Calculated properties

DFT (r2SCAN) gives Ca4Au3Al (#25) a reflectance (450 nm) of 44 %, a reflectance (550 nm) of 55 %, a reflectance (633 nm) of 66 % and a reflectance (650 nm) of 67 %.

DFT (r2SCAN) gives Zr3Nb2Ga3 (#193) a permittivity at 633 nm (ε1) of 2.8 and a permittivity at 633 nm (ε2) of 26.

r2SCAN+U predicts that cobalt(II) arsenate (Co3(AsO4)2) (#14) has an elastic constant (C11) of 197 GPa, an elastic constant (C12) of 77.7 GPa, an elastic constant (C13) of 83.0 GPa, an elastic constant (C22) of 131 GPa, an elastic constant (C23) of 76.9 GPa and an elastic constant (C33) of 168 GPa.

r2SCAN + spin-orbit coupling predicts that C10H4O2S2 (#14) has a valence spin splitting of 0.00 meV, a valence spin splitting coefficient α of 0.00 eV Å, a conduction spin splitting of 0.00 meV and a conduction spin splitting coefficient α of 0.00 eV Å.

DFT (r2SCAN) gives La3UO6Cl3 (#176) a nearest neighbours (U–O) of 2.09 Å, a nearest neighbours (La–O) of 2.44 Å and a nearest neighbours (La–Cl) of 3.06 Å.

DFT (r2SCAN) gives YNi2RhB (#123) a volume of 13 Å³ per atom.

hybrid DFT (HSE06) gives CsInVBr6 (#149) a theoretical band gap of 2.6 eV.

DFT (r2SCAN) predicts that WRh2Zn (#123) has an electrons per atom (filled shells, W 5d) of 4.8, a band centre from the Fermi level (filled shells, W 5d) of -3.01 eV, an electrons per atom (filled shells, Rh 4d) of 8.4, a band centre from the Fermi level (filled shells, Rh 4d) of -2.84 eV, an electrons per atom (filled shells, Zn 3d) of 10 and a band centre from the Fermi level (filled shells, Zn 3d) of -7.09 eV.